Calculated properties

hybrid DFT (HSE06) predicts that the vacancy–H complex (Va_{In}–H_{i}) in bixbyite In2O3 (charge -1, spin 1/2, on the In site with 6 O at a mean 2.19 Å, about C1 symmetry, nucleus: In with 6 O at 2.13 to 2.25 Å, 2.25 Å from the atom with the most spin) (remark: this charge is never the stable one; the isotropic part lacks core polarization) has a principal ¹¹⁵In hyperfine value (smallest in size) of -63.1 MHz, a principal ¹¹⁵In hyperfine value (middle in size) of -65.3 MHz and a principal ¹¹⁵In hyperfine value (largest in size) of -71.5 MHz.

LAK + Boltzmann transport predicts that the (110) surface of body-centered cubic molybdenum with 8.0 hydrogen atoms per square nanometer randomly deposited and then annealed (arithmetic mean, n = 2 samples, simulation cell 112 Å² in area) (remark: the same calculation in r2SCAN missed its lab check) has a diffuseness 1 - p of electron scattering (share of drift momentum lost, 0 if specular) of 0.344, an added resistivity times thickness per surface of a thick film (averaged over current directions) of 3.75 μΩ cm nm, an added resistivity times thickness per surface of a thick film (current along [001]) of 3.74 μΩ cm nm and an added resistivity times thickness per surface of a thick film (current along [1-10]) of 3.75 μΩ cm nm.

PBEsol ΔSCF on r²SCAN+rVV10 geometries gives a Cl atom (bonded to Ti of the surface; one of 2 alike) of the adsorbed product of the step MoO2Cl* → MoO2* + Cl* (earlier: MoO2Cl2 dissociates at its bond to Cl) on TiN(100) (clean surface) (at a coverage of 0.86/nm²) (remark: not checked against measurements; the product may have lower forms) a core-level Cl 2p3/2 binding-energy shift (relative to Cl bonded to Mo in gaseous MoO2Cl2, after adding the adsorbate-free surface's work function) of -5.76 eV.

r²SCAN+rVV10 gives monoclinic P21/c ZrO2 with 6.25% cation-site Fe doping and 1.56% of O sites vacant for charge compensation (fully relaxed Zr30Fe2O63 supercell, one special quasi-random structure) a mean Born effective charge of Fe of 3.68 e, a mean Born effective charge of Zr of 5.30 e and a mean Born effective charge of O of -2.64 e.

PBEsol ΔSCF on r²SCAN+rVV10 geometries gives an F atom (bonded to Mo, and to Ru of the surface; one of 3 alike) of intact adsorbed MoF6 on Ru(0001) with one hcp-bound O atom per four top-layer Ru atoms (2×2 periodicity) (at a coverage of 0.99/nm²) (remark: its lab check passed, but had no case like this; partly dissociated, with a bond stretched by over 18%) a core-level F 1s binding energy (from the Fermi level, calibrated to one measured line) of 683.55 eV.

B2GP-PLYP-D3(BJ)//ωB97X-D3(BJ) predicts that the gas-phase dissociative electron attachment e⁻ + ReO(NH2) → ReO⁻ + NH2 (remark: not checked against measurements) has a thermochemical threshold energy at 0 K of 2.79 eV.

ωB97X-D3(BJ) gives gaseous InMe(SiMe3) (name: methyl(trimethylsilyl)indium) a In-C distance (center to ligand) of 2.177 Å, a In-Si distance of 2.586 Å and a C-In-Si angle of 122 degrees.

harmonic transition-state theory on rev-vdW-DF2 predicts that Al(CH2CHCH2)I2* → AlI2* + CH2CHCH2* on Al/Rh-terminated RhAl(110) (remark: this method missed its lab check on barriers) has a log10 of the forward rate constant in s⁻¹ (200 °C) of 1.0, a log10 of the forward rate constant in s⁻¹ (300 °C) of 3.1, a log10 of the forward rate constant in s⁻¹ (400 °C) of 4.6 and a log10 of the reaction probability per collision from the gas (300 °C) of 0.0.

r²SCAN+rVV10 predicts that the etch step *Hf + *OH + HBr(g) → *Hf-Br + H2O(g) (HBr turning OH into H2O) on hydroxylated m-HfO2(-111) with 2.3 terminal and 2.3 bridging OH/nm² (surface unit cell of 1.31 nm²) has a length of the new Hf-Br bond in the product of 2.65 Å.

PBEsol ΔSCF on r²SCAN+rVV10 geometries predicts that a Hf atom (in C8H23HfN4; bonded to 4 N) of reacted Hf(NMe2)4 (split into C8H23HfN4 (on W) and H (on W)) on pristine W(110) (at a coverage of 0.88/nm²) (remark: its lab check passed, but had no case like this; its calibration, in a metal, may not carry over; other products may be lower; less sure for a transition metal in a compound) has a core-level Hf 4f7/2 binding energy (from the Fermi level, calibrated to one measured line) of 14.94 eV.

rev-vdW-DF2//r²SCAN+rVV10 gives the reaction O-H* + Hf(NMe2)4 → O-Hf(NMe2)3* + HNMe2 (Hf(NMe2)4 = tetrakis(dimethylamido)hafnium) on (0001)-oriented wurtzite ZnO with a hydroxyl-terminated surface carrying 5.6 bridged OH groups/nm² (1.08 nm² surface unit cell) (remark: not checked against measurements; the polar slab has an unscreened field) a reaction energy (from the separated reactants to the adsorbed products) of -3.20 eV, a reaction energy (from the separated reactants to the separated products) of -2.45 eV, a reaction energy (from the separated reactants to the separated products, with the surface annealed) of -3.10 eV and a desorption energy of the gaseous product of 0.75 eV.

hybrid DFT (HSE06) gives a vacant Al site in θ-Al2O3 [#12] (charge -1, spin 1, on the Al site with 4 O at a mean 1.77 Å, about C2h symmetry, nucleus: Al with 6 O at 1.85 to 2.02 Å, 1.89 Å from the atom with the most spin, mean of 4 alike) a quadrupole coupling eQVzz/h of ²⁷Al of 3.41 MHz, a field-gradient asymmetry η of 0.20, a net spin on the atom (in its Voronoi cell) of -0.005 electrons, a net s spin on the atom (in its PAW sphere) of -0.003 electrons and a net p spin on the atom (in its PAW sphere) of -0.005 electrons.

B2GP-PLYP-D3(BJ)//ωB97X-D3(BJ) gives gaseous Mo(CNMe) (name: (methyl isocyanide)molybdenum) (remark: a ground state's spin is unsure; spin-contaminated) an electronic energy of the septet relative to the quintet of 0.17 eV.

r²SCAN with semicore states predicts that an O atom (bonded to 1 In, 1 Ga and 1 Zn at 1.86 to 2.15 Å) in non-crystalline In–Ga–Zn oxide with [In]:[Ga]:[Zn] = 1:2:1 (defect-free quenched configuration #2) (remark: such values missed their lab check; a learned potential made the glass) has a quadrupole coupling C_Q of ¹⁷O of 4.93 MHz.

rev-vdW-DF2 on r²SCAN+rVV10 geometries predicts that one Li atom on free-standing monolayer 1H-MoS2 with two S vacancies, one in each face and as close as they can be, at 4% biaxial tension (remark: not checked against measurements) has a barrier to pass through the sheet from where it lands of 2.63 eV.

DFT (r2SCAN) gives substitutional Cl at the O site in a-InGaZnO with In:Ga:Zn = 1:3:2 (O site coordinated by one Ga (1.79 Å), two Zn (1.94, 2.10 Å) and one In (2.41 Å) in the pristine host) (remark: a learned potential made the glass; not checked against measurements; one site in one model; the ion has left its site, so it's more like an interstitial near a neutral vacancy) a transition level below conduction band (+1/-1) of 0.07 eV.

r²SCAN + Landauer transport predicts that the 25.9°[111] (-9 16 -7)/(-1 1 0) ATGB in fcc Ir (remark: this method missed its lab check) has a specific resistance of 0.636 fΩ m², a mean electron reflection probability (incident from the (-9 16 -7) grain) of 55.6 %, a mean electron reflection probability (incident from the (-1 1 0) grain) of 56.5 % and a Landauer conductance per area of 0.8812 ×10¹⁵ S/m².

B2GP-PLYP-D3(BJ)//ωB97X-D3(BJ) gives the gas-phase dissociative ionization e⁻ + SiF(OEt) → Si(OEt)⁺ + F + 2 e⁻ (remark: not checked against measurements) a thermochemical threshold energy at 0 K of 12.48 eV.

HSE06//r²SCAN+rVV10 gives adsorbate-free m-ZrO2(-111) (surface unit cell of 1.33 nm²) a highest occupied level of the slab's upper half (relative to vacuum) of -7.55 eV and a lowest unoccupied level of the slab's upper half (relative to vacuum) of -2.34 eV.

PBEsol ΔSCF on r²SCAN+rVV10 geometries gives an In atom (in C2H6In; bonded to 2 C, and to 2 Al of the surface) of reacted InMe3 (split into C2H6In (on Al) and CH3 (on Al)) on bare Al(111) (coverage 0.91 per nm²) (remark: not checked against measurements; other products may be lower) a core-level In 3d5/2 binding-energy shift (relative to In bonded to 3 C in gaseous InMe3, after adding the adsorbate-free surface's work function) of -2.57 eV.

optB88-vdW//r²SCAN+rVV10 predicts that the reaction [C5H7O2]* + WF6 → F* + [C5H7O2]WF5 at a full inhibitor layer of acetylacetone (enol) (bound by Hacac + NH2* → C5H7O2* + NH3; 3.4 per nm²), less one molecule per cell, on amorphous Si3N4 film surface with NH2 and NH site densities of 4.3 and 4.3 nm⁻², respectively (1.16 nm² surface unit cell) (remark: not checked against measurements; its edge-sharing tetrahedra may be unusually reactive; one patch of a glass that a learned potential made; the slab has a lower form) has a reaction energy (from the separated reactants to the adsorbed products) of -0.12 eV and a reaction energy (from the separated reactants to the separated products) of 0.02 eV.

binary-encounter-Bethe (BEB) theory on Hartree-Fock orbitals with an ωB97M-V threshold predicts that gaseous IrH(CO) (name: carbonylhydridoiridium) (remark: not checked against measurements; Hartree-Fock's electronic state may differ from DFT's) has a total electron-impact ionization cross section at 10 eV of 0.311 Å², a total electron-impact ionization cross section at 12 eV of 1.01 Å², a total electron-impact ionization cross section at 15 eV of 2.27 Å², a total electron-impact ionization cross section at 20 eV of 4.25 Å², a total electron-impact ionization cross section at 30 eV of 7.08 Å² and a total electron-impact ionization cross section at 50 eV of 9.29 Å².

r²SCAN-D4//ωB97X-D3(BJ) gives the gas-phase dissociative ionization e⁻ + pyrrole → C4H4N (SMILES C1=C[N]C=C1) + H⁺ + 2 e⁻ a thermochemical threshold energy at 0 K of 17.52 eV.

ωB97M(2)//PBE0-D3(BJ) gives the gas-phase reaction SnCl3(NH2) → SnCl2(NH2) + Cl a bond dissociation enthalpy at 298 K of 356.2 kJ/mol.